Computed values

the reactant complex of the gas-phase protolysis RuClF(CO)3 + HF → RuF2(CO)3 + HCl, singlet by ωB97M-V//ωB97X-D3(BJ) (remark: not checked against measurements) => enthalpy at 298 K relative to the separated reactants -92.6 kJ/mol
cubic indium(III) phosphide in F-43m, Ni on In's site at the In core of the Lomer edge dislocation, Burgers vector 1/2⟨110⟩, line along ⟨110⟩, glide plane (001), core structure: 5/7 ring, one defect per 16.7 Å of line by HSE06 on r2SCAN geometries (remark: not checked against measurements; includes the potential of a charged line, which depends on the cell; the crystal between the cell's cores is strongly sheared) => transition level above the bulk valence band (+1/0, at the core) 0.78 eV
reaction Al(CH3)3* → Al(CH3)2* + CH3* on Al-terminated γ-TiAl(110) precovered with 17.5 F per nm², 1.37 nm² of surface per periodic cell by optB88-vdW//rev-vdW-DF2 (remark: the same calculation in rev-vdW-DF2 missed its lab check on clean surfaces' barriers; the surface itself rearranges; an adsorbed state may be short-lived; the layer has a lower arrangement that the search missed; the barrier may be too high, as the path starts above the reactants' lowest state; the search may have missed a lower arrangement of the layer; may include a further rebuilding of the surface) => activation barrier from the adsorbed reactant 0.68 eV
Si(111), with one H on each top Si atom, then modified (H replaced by I: 7.8 per nm²), recoil ejection of SiI from the surface, kick along the outward normal to the group SiI as a whole, which has 3 Si-Si bonds to the surface and whose Si lies 2.45 Å below the highest atom, 1.15 nm² cell at 0 K by PBEsol on r2SCAN geometries (remark: the same calculation in r2SCAN missed its lab check on differences between elements' cohesive energies) => frozen-atom removal energy (to take neutral SiI far away with every atom frozen) 5.61 eV
amorphous In-Ga-Zn-O (In:Ga:Zn = 1:2:1), In atom (bonded to 5 O; 3.73 Å from the defect) at an O vacancy holding two H (charge +2; as one H on metal and a hydroxyl; the missing O was bonded to 2 In, 1 Ga and 1 Zn; nearest metals Zn at 2.0 Å, In at 2.2 Å, In at 2.3 Å, Ga at 2.5 Å and In at 3.4 Å) by DFT-r2SCAN (remark: such values missed their lab check, which had only other elements; a learned potential made the glass) => quadrupole coupling C_Q of ¹¹⁵In 414 MHz, field-gradient asymmetry η 0.72
polar o-Hf<sub>0.5</sub>Zr<sub>0.5</sub>O<sub>2</sub> with 12.5% of the cations replaced by Pr and 3.12% of the O sites left vacant as compensation, unstressed, disorder represented by a single Hf<sub>14</sub>Zr<sub>14</sub>Pr<sub>4</sub>O<sub>62</sub> quasirandom cell by DFT-PBEsol (remark: not checked against measurements) => lattice constant a 5.279 Å, lattice constant b 5.096 Å, lattice constant c 5.150 Å
θ-aluminium oxide, hafnium–hydrogen defect pair (Hf<sub>Al</sub>–H<sub>i</sub>), charge +1, spin 1/2, on the Al site with 6 O at a mean 1.93 Å, about Cs symmetry, nucleus: O with 4 Al at 1.79 to 2.00 Å, 2.48 Å from the atom with the most spin, mean of 2 alike by r2SCAN on HSE06 geometries (remark: this charge is never the stable one) => quadrupole coupling eQVzz/h of ¹⁷O -0.84 MHz, net spin on the atom (in its Voronoi cell) 0.010 electrons
a-Si<sub>2</sub>N<sub>2</sub>O, reaction Si-N + CH3OH → Si-OCH3 + H-N of one molecule with one Si-N bond, for one typical Si–N bond of length 1.69 Å, Si bound to 1 O and 3 N, departing N bound to 3 Si, Si–N–Si angles of 90° and 156° to this bond by r2SCAN+rVV10 (remark: a learned potential made the glass; the attacked bond doesn't fully break) => calculated gap of the cell at Γ (at the transition state) 3.31 eV, calculated gap of the cell at Γ (in the product) 3.27 eV
wurtzite gallium(III) nitride, arsenic–calcium defect pair (AsN–CaGa), charge +2, spin 1/2, about C1 symmetry, nucleus: Ga with 3 N at 1.91 to 1.93 Å and 1 As at 2.36 Å, 2.36 Å from the atom with the most spin by DD-PBE0 on HSE06 geometries (remark: the isotropic part lacks core polarization) => isotropic ⁶⁹Ga hyperfine coupling a -10.2 MHz, axial ⁶⁹Ga hyperfine coupling b (A∥ = a + 2b) 11.7 MHz
SiH3N(CH3)2 adsorbed on Ni/Si-terminated NiSi(111) precovered with 0.6 iPr-dad per nm², 1.54 nm² cell, iPr-dad: 1,4-diisopropyl-1,4-diazabutadiene by RPBE//rev-vdW-DF2 (remark: the same calculation in rev-vdW-DF2 missed its lab check on clean surfaces; an adsorbed state may be short-lived) => adsorption energy (negative if bound) 0.07 eV
(101) surface of α-cristobalite SiO<sub>2</sub> with 4.9 Q³ silanols/nm², band of the Hf-Cl stretch of Cl bonded to Hf (mixed with the skeletal bend at Ge bonded to four O; the lower in wavenumber of 2 such; one mode per cell) at the reacting site after the step Ge-O-H* + HfCl4 → Ge-O-HfCl3* + HCl (earlier: GeCl4 binds at O-H and loses Cl as HCl, then H2O replaces the grafted group's Cl with OH, releasing HCl (three times)), cell covering 1.6 square nanometres by DFT-PBEsol (remark: the product may have lower forms) => mean length of the stretching bonds 2.417 Å
bixbyite indium sesquioxide, substitutional barium on the indium site (BaIn), S<sub>6</sub> site of the In sublattice, net charge -1, 1x10^20 defects per cm^3, ignoring scattering by free electrons and holes by r2SCAN + T-matrix and Boltzmann transport (remark: this method missed its lab check on dopants that give free carriers; the defect's scattering is probably a little low) => mean phonon-defect scattering rate from the force-constant change alone (0.5 THz) 0.037 ns⁻¹, mean phonon-defect scattering rate from the force-constant change alone (1 THz) 0.85 ns⁻¹, mean phonon-defect scattering rate from the force-constant change alone (1.5 THz) 79 ns⁻¹, mean phonon-defect scattering rate from the force-constant change alone (2 THz) 23 ns⁻¹, mean phonon-defect scattering rate from the force-constant change alone (3 THz) 66 ns⁻¹, mean phonon-defect scattering rate from the force-constant change alone (4 THz) 61 ns⁻¹
amorphous In-Ga mixed oxide with a molar In-to-Ga ratio of 1:2, Ga atom (bonded to 4 O at 1.85 to 1.86 Å), pristine, quenched model 8 by LAK on r2SCAN geometries (remark: such values missed their lab check; a learned potential made the glass) => quadrupole coupling C_Q of ⁷¹Ga -7.1 MHz
reaction Ru(cymene)(chd)* → Ru(cyclo[CH2CHCHCHCHCH])(cymene)* + H* on Ru(10-15) precovered with 0.6 cymene per nm², 1.69 nm² cell, chd: 1,3-cyclohexadiene, cymene: p-cymene by RPBE//rev-vdW-DF2 (remark: an adsorbate's ring lies on the surface, and has nearly left its metal; it may split as it lands; the barrier may be far too high, as the path may not begin at the reactant's lowest pose; the layer rearranges into a higher form than its reference, and a lower one may exist; the search may have missed a lower arrangement of the layer) => activation barrier from the adsorbed reactant 0.75 eV
surface reaction (CH3)2NNH2_ads → N(CH3)2_ads + NH2_ads on Mo(110) with a F precoverage of 10.7 × 10¹⁴ atoms/cm², surface cell area 1.12 nm² by optB88-vdW//rev-vdW-DF2 (remark: the same calculation in rev-vdW-DF2 missed its lab check on clean surfaces' barriers; the layer rearranges into a higher form than its reference, and a lower one may exist; the layer has a lower arrangement that the search missed) => activation barrier from the adsorbed reactant 0.56 eV
4H-carborundum, boron–germanium defect pair (BC–GeSi), 4H polytype, charge +1, spin 1, on the hexagonal site of Si and the quasi-cubic site of C, about C1 symmetry, nucleus: B with 3 Si at 1.93 to 2.00 Å and 1 Ge at 2.04 Å, part of the defect and with the most spin by DFT-HSE06 (remark: the ground state is unsure) => quadrupole coupling eQVzz/h of ¹¹B -2.04 MHz, field-gradient asymmetry η 0.36, net spin on the atom (in its Voronoi cell) 0.556 electrons, net s spin on the atom (in its PAW sphere) 0.017 electrons, net p spin on the atom (in its PAW sphere) 0.323 electrons